Computed values

r²SCAN predicts that perite (BiPbO₂Cl) has an electron effective mass of 0.35 m0.
r²SCAN+rVV10 gives triclinic C₁₂H₆N₄ [P1̄, triclinic] an electron effective mass of 3.70 m0.
r²SCAN+rVV10 predicts that HfTe4Cl6 [P-1] has an electron effective mass of 1.40 m0.
r²SCAN predicts that trigonal Pb₂CaRa₃O₆ [P3̄m1, trigonal] has an electron effective mass of 0.62 m0.
r²SCAN+rVV10 gives monoclinic ScTl₂NaCl₆ [P2₁/c, monoclinic] an electron effective mass of 4.50 m0.
r²SCAN gives Na2CrZr2Se6 [C2/m] an electron effective mass of 1.10 m0.
r²SCAN gives Cu2MgRh4S8 [R-3m] an electron effective mass of 0.61 m0.
r²SCAN+rVV10 gives rhombohedral C₁₂H₁₂CrO₆ [R3c, rhombohedral] an electron effective mass of 11.00 m0.
r²SCAN gives Zn3BeS4 [P-43m] an electron effective mass of 0.26 m0.
r²SCAN predicts that orthorhombic AlCr₃ [Immm, orthorhombic] has an electron effective mass of 0.90 m0.
r²SCAN gives Al3BC [P63/mmc] an electron effective mass of 0.27 m0.
r²SCAN+U predicts that monoclinic SnWP₂O₈ [C2/m, monoclinic] has an electron effective mass of 26.00 m0.
r²SCAN+rVV10 gives monoclinic C₈H₃BrO₄Zn [P2₁/c, monoclinic] an electron effective mass of 7.50 m0.
r²SCAN+U predicts that rhombohedral Fe₂CeCs₂O₆ [R3̄m, rhombohedral] has an electron effective mass of 26.00 m0.
r²SCAN+rVV10 predicts that Cs3Rb2Cl3F2 [I4/mmm] has an electron effective mass of 0.48 m0.
r²SCAN+U+rVV10 gives triclinic CoCuRb₂Br₆ [P1̄, triclinic] an electron effective mass of 1.70 m0.